Simulation summary

PET-OMat-S (machine-learned potential) gives Co7In (space group Fm-3m, #225) a G_VRH of 72.16 GPa, a Hill-averaged Young's modulus of 189.4 GPa, a stiffness matrix element C11 of 222.5 GPa, a stiffness matrix element C12 of 140.9 GPa, a stiffness matrix element C44 of 105.7 GPa and a Hill-averaged Poisson ratio of 0.312.
DFT-r2SCAN predicts that hexagonal Pd2Ge (space group P-62m) has a length of lattice vector a of 6.675 Å, a c lattice constant of 3.507 Å, a mass per unit volume of 10.51 g cm⁻³, a mean nearest-neighbour (NN) spacing of 2.527 Å, a shortest Pd nearest-neighbour distance of 2.475 Å and a longest center-to-vertex distance in the Pd coordination polyhedron of 2.908 Å. Measurements on Pd2Ge (P-62m) find a = 6.712, c = 3.408 Å (Fe2P type) and a density of 10.69 g/cm³ (Fe2P type, X-ray density).
Stillinger-Weber (force field) predicts that ordered ZnS0.2Te0.8 (space group I-4, #82) (remark: without LO-TO splitting) has a top zone-centre optical mode of 412 cm-1.
DFT-r2SCAN predicts that Sc4Mo4Sn3Ge (space group I4mm) has a volume per atom of 19.6 Å^3/atom.
DFT-PBEsol predicts that Ti8NbVCo2 (space group I4/mmm, #139) (+2% (001) biaxial strain) has a volume per atom of 15.1 Å^3/atom.
PET-OMAD-S (machine-learned potential) gives ZrSnO4 (space group Cmmm, #65) an average lattice thermal conductivity at 300 K of 25.32 W m⁻¹ K⁻¹ and a Tr(κL)/3 at 300 K with zero isotopic mass variance of 26.01 W m⁻¹ K⁻¹.
DFT-HSE06 predicts that MgPd5 (space group Cmmm, #65) (at 1.5 gigapascals) has a lowest optical-branch frequency at the BZ center (negative for an imaginary mode) of 114.5 cm-1.
SCAN predicts that Li2IrSb (space group F-43m) has a D(E) averaged from about 0.2 eV below to about 0.2 eV above EF of 0.423 states/eV per atom and an average band velocity magnitude at EF of 7.290 10⁵ m/s.
DFT-PBEsol predicts that Rb2CrCl4 (space group I4/mmm, #139) has a formation energy per atom of -1.60 eV atom⁻¹.
DFT-r2SCAN gives ScZr2ZnN (space group P4/mmm) a length of lattice vector a of 4.438 Å, a c lattice constant of 4.357 Å, a mass per unit volume of 5.937 g cm⁻³ and a mean nearest-neighbour (NN) spacing of 2.381 Å.
WC predicts that Ca2NiPd (space group Immm, #71) has a D(E) averaged from about 0.4 eV below to about 0.4 eV above EF of 0.482 states/eV per atom.
DFT-HSE06 gives L12 NbRu3 (+2% uniaxial strain parallel to [001]) a calculated band gap of 0.00 eV. Experiment gives unstrained NbRu3 (phase not stated) a band gap of 0 eV (a metal, no gap).
DFT-HSE06 predicts that CoRh2In (space group Fm-3m, #225) has a calculated band gap of 0.00 eV.
rVV10 gives ScGaTe3 (space group Cmc21, #36) a calculated band gap of 0.18 eV.
DFT-PBEsol gives La2AuNi2 (space group Immm, #71) a formation energy per atom of -0.47 eV atom⁻¹.
SevenNet-0 (machine-learned potential) gives Ti3RuAl2 (space group P4/mmm, #123) an ω_max(Γ) of the simulation cell of 261.0 cm-1.
DFT-PBEsol predicts that AgZnInS3 (space group Cm) has a CBM effective mass of 0.09 m_0.
DFT-r2SCAN gives Si2CGe (space group Pmn21, #31) (+1.2% uniaxial strain parallel to [010]) a calculated band gap of 0.00 eV.
DFT-PBEsol predicts that Sr2Cu (space group I4/mcm, #140) has a lowest optical-branch frequency at the BZ center (negative for an imaginary mode) of -44.08 cm-1.
SevenNet-0 (machine-learned potential) predicts that V6CN2 (space group P-31m, #162) has a lowest optical-branch frequency at the BZ center (negative for an imaginary mode) of 133.1 cm-1.
MACE-MPA-0 (machine-learned potential) predicts that Ba2Sr2AsSbCl2 (space group P2/m, #10) has a G_VRH of 13.22 GPa, a Hill-averaged Young's modulus of 33.37 GPa, a Hill-averaged Poisson ratio of 0.262, a longitudinal wave velocity of the polycrystalline aggregate of 3.198 km/s, a shear sound speed (polycrystalline) of 1.816 km/s and a Debye temperature derived from elastic moduli of 180.2 K.
MACE-MPA-0 (machine-learned potential) predicts that CrCuSe4 (space group P2/m, #10) has a formation energy per atom of -0.26 eV atom⁻¹.
DFT-PBEsol gives Fr2CuAgTiSe4 (space group C222) a lowest optical-branch frequency at the BZ center (negative for an imaginary mode) of 24.84 cm-1, an orientationally averaged electronic relative permittivity εr,∞ of 6.176 and a long-wavelength index of refraction (isotropic average) of 2.485.
DFT-PBEsol predicts that SrMoAsO6 (space group P312) has an incompressibility of 101 GPa.